{"compound": "V_O defect in the vicinity of the interface between Al₂O₃ and the In-terminated (001) surface of InP", "system": "4.6 Å into the amorphous Al2O3 from interface 1, the upper cation-terminated (001) face of InP against Al2O3, at a site bonded to 3 Al", "method": "hybrid DFT (HSE06)", "remark": "one site in one model; shallow levels aren't counted; a charge may be bound only by the small cell; a lower structure may be missing", "thermodynamically stable charge state for all Fermi levels in the InP gap [e]": 2}